Simulation summary

compound, space group, method, result
MnNi6Zn, P4/mmm, r2SCAN meta-GGA, heat of formation -0.15 eV atom⁻¹
Sr23MgNi24O72, Cm, r²SCAN+U, volumetric mass density 5.29 g/cm^3; E_compound − E_competing phases 17 meV per atom